Computed values

We ran DFT (r2SCAN) on neutral Ti on the Li site in Ti3LiO6 (R3) (40-atom cell) and found that its D(E) averaged from about 0.4 eV below to about 0.4 eV above EF is 0.413 states/eV per atom, its spin polarisation near the Fermi level is 8.29 %, its M_tot per cell is 1.125 Bohr magnetons and its maximum site-projected spin moment is 0.375 Bohr magnetons.